First-principles data

Crystal  Symmetry  Case  Functional  Strain energy per atom [meV per atom]  Mean in-plane stress σ∥ (positive = tensile) [GPa]
orthorhombic Ni₃Sb₂  Ibam  biaxially strained by +2% in the (001) plane, cell otherwise fixed  SevenNet-0 (machine-learned potential)  9.426  4.415
hexagonal Ba₃SrTa₂O₉  P6₃/m  biaxially strained by +2.4% in the (0001) plane, cell otherwise fixed  GGA-PBEsol  12.75  5.293